VRh8 (1 0 0) surface (#139), 8.0 Å thick | MS1 | work function 4.27 eV